DFT results

InGaZnO4 in the amorphous phase, Zn atom (neighbours O at 1.95, 2.02, 2.04 and 2.24 Å; H at 1.82 Å; nearest metal In at 2.93 Å; 1.82 Å from the defect) at an O vacancy holding two H (charge 0; as two H on metals; the missing O was bonded to 2 In, 1 Ga and 1 Zn; nearest metals In at 2.1 Å, Zn at 2.2 Å, Ga at 2.3 Å, In at 2.6 Å and Zn at 3.0 Å) by r²SCAN ΔSCF (remark: not checked against measurements; a learned potential made the glass) -> Zn 2p BE shift vs. mean Zn BE of the defect-free film -0.40 eV